1. amorphous HfO2–Ta2O5 (78.8 mol% HfO2, 21.2 mol% Ta2O5): r2SCAN (remark: a learned potential made the glass) ε(0) 18.9
2. amorphous Y2O3–ZrO2–HfO2 (27.4 mol% Y2O3, 54.8 mol% ZrO2, 17.8 mol% HfO2): r2SCAN (remark: a learned potential made the glass) ε(0) 21.8
3. amorphous La2O3–Nb2O5 (50 mol% La2O3, 50 mol% Nb2O5): r2SCAN (remark: a learned potential made the glass) ε(0) 23.3
4. amorphous Ge9As26Te65 (at.%): r2SCAN (remark: a learned potential made the glass) ε(0) 29.6
5. amorphous In2O3–MgO–WO3 (50.4 mol% In2O3, 28.6 mol% MgO, 21.1 mol% WO3): r2SCAN (remark: a learned potential made the glass) ε(0) 17.2
6. amorphous Ge21Sb6Se73 (at.%): r2SCAN (remark: a learned potential made the glass) ε(0) 9.75
7. amorphous Ta2O5–TiO2 (35.1 mol% Ta2O5, 64.9 mol% TiO2): r2SCAN (remark: a learned potential made the glass) ε(0) 22.6
8. amorphous Si66Al22Y12 oxynitride with 54% N: r2SCAN (remark: a learned potential made the glass) ε(0) 9.15